Zn11Ca (I41/amd), Ga substitutional on Zn (site 3 of 3), 1 in 22 by r2SCAN => substitution energy 0.2 eV